DFT results

KFe2P4 in I4/mmm, no. 139 | DFT (r2SCAN) | formation energy -0.33 eV/atom
Sr3CdTiN4 in P4/nmm, no. 129 | DFT (r2SCAN) | formation energy -1.01 eV/atom
LuVO3 perovskite | r²SCAN+U | formation energy -3.25 eV/atom
TlPb2Ta3O10 in Amm2 | DFT (r2SCAN) | formation energy -2.47 eV/atom
Mn(NH3)2S in Imm2 | r²SCAN+rVV10 | formation energy -0.51 eV/atom
CdGeO3 perovskite | DFT (r2SCAN) | formation energy -1.56 eV/atom
CsScMo2O8 in P-3m1 | DFT (r2SCAN) | formation energy -2.59 eV/atom
VCoSi in Pnma, no. 62 | DFT-PBE | formation energy -0.60 eV/atom
Na2V2B2O9 in R-3, no. 148 | DFT (r2SCAN) | formation energy -2.35 eV/atom
LiCuB2Se4 in I-4, no. 82 | r²SCANh | formation energy -0.45 eV/atom
Ba3Ni2TaO9 in Cm, no. 8 | r²SCAN+U | formation energy -2.43 eV/atom
NaAlTe2 in I-42d | hybrid DFT (HSE06) | formation energy -0.83 eV/atom
tetragonal BaWO4 | DFT-PBEsol | formation energy -2.70 eV/atom [observed: formation enthalpy = -407.7 kcal/mol (298 K)]
Mo3Se4 in R-3 | DFT-PBEsol | formation energy -0.55 eV/atom
Ce3Tl5 in Cmcm, no. 63 | DFT (r2SCAN) | formation energy -0.45 eV/atom
IrSBr in F-43m, no. 216 | DFT-PBE | formation energy -0.30 eV/atom